Formula	Symmetry	Case	Functional	Calculated band gap [eV]
tetragonal Mg2KRbAs2	P4mm, No. 99	at the lattice parameters of RbKMg2P2	r2SCAN	1.9